Calculated properties

1. the gas-phase ligand exchange MoF6 + Si2H6 → MoHF5 + SiH3SiH2F: PW6B95-D3(BJ)//ωB97X-D3(BJ) (remark: not checked against measurements) ΔH‡ (298 K, singlet path, vs. separated reactants) 78.8 kJ/mol
2. H + GeCl4 → HCl + GeCl3 (abstraction, gas phase): r2SCAN-D4//ωB97X-D3(BJ) (remark: the same calculation in ωB97M-V missed its lab check on activation energies) ΔH‡(298 K) relative to separated reactants on the doublet surface 9.0 kJ/mol
3. gas-phase reaction SbH2(nPr) → SbH + C3H8: r2SCAN-D4//PBE0-D3(BJ) (remark: not checked against measurements; the products need a change of spin) ΔH^‡(298 K), single step 170.3 kJ/mol
4. gas-phase reaction SiH3(NiPr2) + NH3 → SiH3(NH2) + HNiPr2: PBE0-D3(BJ) (remark: not checked against measurements; the barrier from the reactants' complex may be much higher) ΔH^‡ at 298 K for one step, referenced to isolated reactants 103.6 kJ/mol, ΔS‡ (298 K, 1 bar), one step, relative to separated reactants -171 J/(mol K)
5. gas-phase reaction Te(NHMe)2 → TeH(NHMe) + HN=CH2: PBE0-D3(BJ) (remark: not checked against measurements) ΔH^‡(298 K), single step 186.9 kJ/mol, ΔS‡ (298 K, 1 bar), one step -1 J/(mol K)
6. the gas-phase reaction ZnH(NHtBu) → ZnH(NH2) + Me2C=CH2: ωB97M(2)//PBE0-D3(BJ) (remark: not checked against measurements) ΔH^‡(298 K), single step 277.7 kJ/mol
7. abstraction reaction HfCl4 + CH3 → HfCl3 + CH3Cl in the gas phase: PBE0-D3(BJ)//ωB97X-D3(BJ) (remark: the same calculation in ωB97M-V missed its lab check on activation energies; the saddle lies below the separated products; strong spin-orbit coupling is left out) ΔH‡(298 K) relative to separated reactants on the doublet surface 102.8 kJ/mol
8. gas-phase reaction Cd(OiPr)2 → Cd(OH)(OiPr) + propene: ωB97M(2)//PBE0-D3(BJ) (remark: not checked against measurements) ΔH^‡(298 K), single step 250.3 kJ/mol
9. gas-phase reaction Ru(C2H5)Cp(CO) + Si(CH3)(OSiH3)3 → Ru(Si(OSiH3)3)(C2H5)(CH3)Cp(CO), second reactant: a molecular model of a methyl; surface modeled: a low-k organosilicate: ωB97M-V//ωB97X-D3(BJ) (remark: not checked against measurements; another of the model's groups binds in the highest saddle, which may lie too low; part of the path wasn't followed, so the barrier may be higher) ΔH‡ (298 K, singlet path, vs. separated reactants) 64.0 kJ/mol
10. gas-phase reaction Ru(chd)(CO)2 + cyclo[NHSiH2NHSiH2] → RuH(cyclo[NSiH2NHSiH2])(chd)(CO)2, second reactant: a molecular model of a silazane ring of two Si; surface modeled: silicon nitride; chd: 1,3-cyclohexadiene: r2SCAN-D4//ωB97X-D3(BJ) (remark: not checked against measurements; a structure keeps a stray imaginary mode) ΔH‡ (298 K, singlet path, vs. separated reactants) 62.5 kJ/mol
11. gas-phase reaction Li(NMe2) → LiH + MeN=CH2: r2SCAN-D4//PBE0-D3(BJ) (remark: not checked against measurements; the saddle lies below the separated products) ΔH^‡(298 K), single step 85.2 kJ/mol
12. gas-phase reaction Sc(iPr)3 → ScH(iPr)2 + propene: ωB97M(2)//PBE0-D3(BJ) (remark: not checked against measurements; the saddle lies below the separated products) ΔH^‡(298 K), single step 70.2 kJ/mol
13. conversion of WO2Cl2 and SiH3N(CH3)2 into WO2(N(CH3)2)Cl and SiH3Cl by ligand exchange in the vapor phase: PBE0-D3(BJ)//ωB97X-D3(BJ) (remark: not checked against measurements) ΔH‡ (298 K, singlet path, vs. separated reactants) 7.2 kJ/mol
14. gas-phase reaction IrF6 + NH3 → IrF5(NH2) + HF: PBE0-D3(BJ) (remark: not checked against measurements; the barrier from the reactants' complex may be much higher) ΔH^‡ at 298 K for one step, referenced to isolated reactants 97.2 kJ/mol, ΔS‡ (298 K, 1 bar), one step, relative to separated reactants -97 J/(mol K)
15. gas-phase reaction LaH3 + NH3 → LaH2(NH2) + H2: PBE0-D3(BJ) (remark: not checked against measurements; the reactants first form a complex; the barrier from the reactants' complex may be much higher) ΔH^‡ at 298 K for one step, referenced to isolated reactants -70.9 kJ/mol, ΔS‡ (298 K, 1 bar), one step, relative to separated reactants -136 J/(mol K)
16. the gas-phase ligand exchange AlF3 + SiH2I2 → AlF2I + SiH2FI: PW6B95-D3(BJ)//ωB97X-D3(BJ) (remark: not checked against measurements) ΔH‡ (298 K, singlet path, vs. separated reactants) -15.5 kJ/mol
17. the gas-phase reaction WO2HBr → WO2 + HBr: r2SCAN-D4//PBE0-D3(BJ) (remark: not checked against measurements; the saddle lies below the separated products) ΔH^‡(298 K), single step 322.1 kJ/mol
18. gas-phase reaction MoOF3 + NH3 → MoOF2(NH2) + HF: ωB97M-V//PBE0-D3(BJ) (remark: not checked against measurements; the saddle lies below the separated products; the barrier from the reactants' complex may be much higher) ΔH^‡ at 298 K for one step, referenced to isolated reactants 17.5 kJ/mol, ΔG^‡ at 298 K, 1 bar for one step, referenced to isolated reactants 63 kJ/mol, ΔG^‡ at 500 K, 1 bar for one step, referenced to isolated reactants 94 kJ/mol, ΔG^‡ at 700 K, 1 bar for one step, referenced to isolated reactants 124 kJ/mol
19. gas-phase reaction CrO2(NMe2)2 → CrO2H(NMe2) + MeN=CH2: r2SCAN-D4//PBE0-D3(BJ) (remark: not checked against measurements) ΔH^‡(298 K), single step 213.4 kJ/mol
20. gas-phase reaction H2O + cyclo[OSiH2OSiH2OSiH2OSiH2] → HOSiH2OSiH2OSiH2OSiH2OH, second reactant: a molecular model of a siloxane ring of four Si; surface modeled: silica: PW6B95-D3(BJ)//ωB97X-D3(BJ) (remark: not checked against measurements) ΔH‡ (298 K, singlet path, vs. separated reactants) 103.7 kJ/mol
21. gas-phase reaction Ni(MeCp)2 + NH3 → Ni(MeCp)(NH2) + MeCpH: ωB97M(2)//PBE0-D3(BJ) (remark: not checked against measurements; the barrier from the reactants' complex may be much higher) ΔH^‡ at 298 K for one step, referenced to isolated reactants 165.1 kJ/mol
22. gas-phase reaction SiMe3(tBu) → SiHMe3 + Me2C=CH2: r2SCAN-D4//PBE0-D3(BJ) (remark: not checked against measurements) ΔH^‡(298 K), single step 356.7 kJ/mol
23. gas-phase reaction B(NEtMe)3 → BH(NEtMe)2 + MeN=CHMe: r2SCAN-D4//PBE0-D3(BJ) (remark: not checked against measurements) ΔH^‡(298 K), single step 268.3 kJ/mol
24. gas-phase reaction Sn(nPr)4 → SnH(nPr)3 + propene: CCSD(T)//PBE0-D3(BJ) (remark: not checked against measurements) ΔH^‡(298 K), single step 305.7 kJ/mol